First-principles data

Task: estimate the linear response in r2SCAN result for La$_{2}$InGa$_{2}$ (Cmmm).
Answer: r2SCAN electron-phonon coupling constant λ including any spin-orbit correction 0.55

Task: estimate the linear response in r2SCAN result for YIn$_{7}$ (Fm$\bar{3}$m).
Answer: r2SCAN electron-phonon coupling constant λ including any spin-orbit correction 0.86

Q: What does linear response in r2SCAN give for SrCu3Si2 (P6/mmm) (spin-orbit: if heavy)?
A: The r2SCAN electron-phonon coupling constant λ including any spin-orbit correction is 0.55.

Task: estimate the linear response in r2SCAN result for CaLaGa$_{2}$ (Amm2).
Answer: r2SCAN electron-phonon coupling constant λ including any spin-orbit correction 0.50

Task: estimate the linear response in r2SCAN result for NiRu$_{3}$Al$_{4}$ (Im$\bar{3}$m) (spin-orbit: if heavy).
Answer: r2SCAN electron-phonon coupling constant λ including any spin-orbit correction 0.15

Task: estimate the linear response in r2SCAN result for Ti$_{4}$NbGe$_{3}$ (P$\bar{3}$1m) (spin-orbit: if heavy).
Answer: r2SCAN electron-phonon coupling constant λ including any spin-orbit correction 0.40

Q: What does linear response in r2SCAN give for RhAs (Pnma)?
A: The r2SCAN electron-phonon coupling constant λ including any spin-orbit correction is 0.43.

Q: What does linear response in r2SCAN give for Y$_{2}$MgCu$_{2}$ (P4/mbm)?
A: The r2SCAN electron-phonon coupling constant λ including any spin-orbit correction is 0.72.

Q: What does linear response in r2SCAN give for Sc5Al2O2 (Imma)?
A: The r2SCAN electron-phonon coupling constant λ including any spin-orbit correction is 0.31.

Task: estimate the linear response in r2SCAN result for Sc$_{4}$AsS$_{3}$ (I4/mmm).
Answer: r2SCAN electron-phonon coupling constant λ including any spin-orbit correction 0.51

Task: estimate the linear response in r2SCAN result for CaSc$_{4}$Rh$_{5}$ (P4/mmm).
Answer: r2SCAN electron-phonon coupling constant λ including any spin-orbit correction 0.08

Q: What does linear response in r2SCAN give for YCu$_{6}$In$_{6}$ (Immm)?
A: The r2SCAN electron-phonon coupling constant λ including any spin-orbit correction is 0.23.